Task: estimate the LAK ΔSCF on r²SCAN geometries result for a Zn atom (neighbours O at 1.95, 1.95 and 2.04 Å; H at 1.59 Å; nearest metal Zn at 2.98 Å; 1.59 Å from the defect) at interstitial H (charge -1; as H on metal; nearest metals Zn at 1.6 Å, Ga at 2.1 Å, Ga at 2.4 Å, Zn at 3.0 Å and Zn at 3.1 Å) in a-GaZnO (Ga:Zn = 1:1) (remark: not checked against measurements; a learned potential made the glass; usually not the lowest form at this charge; without the cell's charged background, about 0.2 eV higher per unit of positive charge).
Answer: core-level Zn 2p binding-energy shift (relative to its element's mean in the defect-free film) -0.46 eV

Task: estimate the HSE06 ΔSCF on r²SCAN geometries result for a Zn atom (with a share of the trapped electrons; neighbours O at 1.94, 2.00 and 2.09 Å; nearest metal Ga at 2.40 Å; 4.02 Å from the defect) at interstitial H (charge -1; as a hydroxyl; nearest metals Zn at 2.2 Å, Zn at 2.4 Å, Zn at 2.5 Å, Zn at 2.6 Å and Zn at 2.7 Å) in amorphous Ga-Zn oxide (Ga:Zn = 1:2) (remark: not checked against measurements; a learned potential made the glass; metals trap two of the electrons, and in HSE06 such forms are almost never as stable as charge +1; includes a lasting rearrangement of the glass; without the cell's charged background, about 0.2 eV higher per unit of positive charge).
Answer: core-level Zn 2p binding-energy shift (relative to its element's mean in the defect-free film) -0.53 eV